Computed values

1. RuRh$_8$ (I4/mmm, tetragonal): r2SCAN DOS near E$_F$ (about ±0.2 eV) 1.075 states/eV per atom
2. Ba$_2$RuFeO$_6$ (Fm$\bar{3}$m, cubic), +1.5% uniaxial strain along [111]: v2-sregTM DOS near E$_F$ (about ±0.2 eV) 0.479 states/eV per atom, spin polarisation in the vicinity of the Fermi level 68.25 %, largest atomic spin magnetic moment 3.923 μB
3. RhCuSn$_3$ (I4mm, tetragonal): BEEF-vdW DOS near E$_F$ (about ±0.2 eV) 0.612 states/eV per atom
4. Pd$_5$SnPb (P4/mmm, tetragonal), +1% uniaxial strain along [001], other dimensions held: r2SCAN DOS near E$_F$ (about ±0.2 eV) 0.257 states/eV per atom, strain-induced change in total energy 0.960 meV/atom, uniaxial stress (tension positive) 1.720 GPa
5. Pd3Pt2Fe3 (R-3m), on the lattice of Co3Pt2Fe3: PBEsol DOS near E$_F$ (about ±0.2 eV) 0.842 states/eV per atom, spin polarisation in the vicinity of the Fermi level -18.46 %, largest atomic spin magnetic moment 2.812 μB
6. SnNS$_3$ (R$\bar{3}$, rhombohedral): LDA (remark: doubtful) DOS near E$_F$ (about ±0.2 eV) 0.246 states/eV per atom
7. BaZnPb6 (P4/mmm), on the lattice of BaZnIn6: HSE06 (remark: doubtful) DOS near E$_F$ (about ±0.2 eV) 0.359 states/eV per atom
8. Sc$_4$TiCd$_5$ (P4/mmm, tetragonal), +0.5% biaxial strain in the (110) plane: r2SCAN DOS near E$_F$ (about ±0.2 eV) 0.783 states/eV per atom, spin polarisation in the vicinity of the Fermi level 2.66 %, largest atomic spin magnetic moment 1.150 μB